PBEsol + Kubo-Greenwood run on RuAl (Pm-3m), randomly placed interstitial C atoms, 6.1 per 100 lattice sites, atoms at rest, averaged over directions (remark: not checked against measurements) finished: residual (zero-temperature) resistivity = 28.9 uOhm cm, concentration-normalised residual resistivity of the defects = 4.7 μΩ cm per % of sites
PBEsol + Kubo-Greenwood run on Al5W (P6_322, no. 182), randomly distributed substitutional Al on W sites, 6.2 defects per 100 lattice sites, i.e. 38% of the W sublattice, static lattice, directionally averaged (remark: not checked against measurements) finished: residual (zero-temperature) resistivity = 92.3 uOhm cm, concentration-normalised residual resistivity of the defects = 15 μΩ cm per % of sites